Computed values

r2SCAN run on HfTa2Co2CuInSn2 in No. 44 finished: formation energy = -0.19 eV/atom
r2SCAN run on TbNi4B (11-22) surface in No. 191, spin-unpolarized finished: work function = 4.00 eV
r2SCAN run on LiZn2BS4 in No. 26 finished: bulk modulus = 74 GPa
HSE06 run on NbOsAs in F-43m finished: theoretical band gap = 0.94 eV
r2SCAN run on Bi23RuO37 in No. 1 finished: density = 8.86 g/cm³, energy above competing phases = 23 meV/atom, cohesive energy = 3.94 eV/atom
G₀W₀@r2SCAN, before the exciton run on ordered In1.5Al0.5O3 in No. 148 finished: theoretical band gap by G0W0, before the exciton = 3.81 eV
r2SCAN+rVV10 run on MoSe2 (0001) surface in No. 187, against: water finished: semilocal ionisation energy = 5.34 eV, semilocal electron affinity = 4.12 eV
r2SCAN run on LaPt4Hg (041) surface in No. 65 finished: work function = 4.19 eV
derived from r2SCAN, and from the RPA on the lowest face (on RPBE's orbitals, with r2SCAN's relaxation) run on HfOs in Pm-3m finished: ratio of shear modulus times atomic spacing to surface energy by the RPA = 10.6
r2SCAN run on CaY4N4 in No. 10 finished: volume = 16.8 Å³/atom
HSE06 run on BiMg2AlMo6O24 in No. 7 finished: theoretical band gap = 3.06 eV
r2SCAN run on AgZn6AlTe2S6 in No. 8 finished: volume = 22.0 Å³/atom
r2SCAN+rVV10 run on Ca5Pb6Bi4Te18 in No. 12 finished: formation energy = -0.78 eV/atom
r2SCAN run on MgB2N2 in No. 166 finished: formation energy = -0.70 eV/atom
r2SCAN+rVV10 run on TlPSeS2 (100) surface in No. 71 finished: surface energy = 0.24 J/m2
PBEsol run on Rh2InBi2 in No. 164 finished: formation energy = -0.19 eV/atom
r2SCAN run on Hf2As in Pnnm finished: formation energy = -0.90 eV/atom
r2SCAN run on Co5GaSb2 in No. 186 finished: density = 8.47 g/cm³, energy above competing phases = 201 meV/atom, cohesive energy = 3.84 eV/atom, states at Fermi level = 0.45 per eV per atom
r2SCAN run on Ti4Co4SnSb3 in No. 215 (remark: the magnetic order is undecided) finished: net magnetic moment = 0.04 μB/atom
r2SCAN run on ordered Mg0.7Cd0.3O in No. 123 finished: theoretical band gap = 0.71 eV
r2SCAN run on K3Hf6N8 (0001) surface in No. 162 finished: surface energy = 0.42 J/m2
r2SCAN+U+rVV10 run on Y2Ni2O7 in No. 227 finished: density = 5.77 g/cm³, energy above competing phases = 72 meV/atom
r2SCAN run on Ag13Ta12N11 in No. 187 finished: density = 12.83 g/cm³, energy above competing phases = 60 meV/atom, cohesive energy = 5.93 eV/atom, states at Fermi level = 0.14 per eV per atom
r2SCAN run on ScZr3Fe2Al6 (11-23) surface in No. 160 finished: surface energy = 1.91 J/m2